Computed values

WMo3N4 [C2/m] (+0.75% biaxial strain in the (001) plane) was studied in DFT-PBE, where its D(E) averaged from about 0.2 eV below to about 0.2 eV above EF equals 0.476 states/eV per atom, its strain energy per atom equals 2.622 meV/atom and its average of the two in-plane principal stresses (tension taken as positive) equals 5.478 GPa.
Within DFT-PBEsol, InBAsSb [No. 25] (under biaxial strain of +0.5% in the (001) plane) is found to have a D(E) averaged from about 0.2 eV below to about 0.2 eV above EF of 0.403 states/eV per atom, a mean Fermi speed of 6.655 10⁵ m/s, a strain energy per atom of 0.325 meV/atom and an average of the two in-plane principal stresses (tension taken as positive) of 0.393 GPa.
Within DFT (r2SCAN), ordered NiPtGe0.5Si1.5 [No. 6] (remark: doubtful: the k-mesh, or the interpolation on it, may be too coarse) is found to have a D(E) averaged from about 0.2 eV below to about 0.2 eV above EF of 0.272 states/eV per atom.
Within DFT-PBEsol, MnCoNi [No. 107] (remark: doubtful) is found to have a formation enthalpy of 0.0 eV/atom.